First-principles data

At the HSE06-D3(BJ)//r²SCAN+rVV10 level, the ligand transfer F* + B(CH3)3 → CH3* + BF(CH3)2, which hands CH3 to a top Si atom (originally bonded to 3 O and 1 F) on α-cristobalite SiO2(101) with 4.9 F per nm² (1.63 nm² cell) (remark: not checked against measurements) shows a reactant adsorption energy before reaction (negative means binding) of -0.32 eV, an overall reaction energy, separated reactants to separated products of -0.28 eV, a ΔE_rxn (separated reactants → adsorbed products, before desorption) of -0.61 eV and a product desorption energy of 0.33 eV.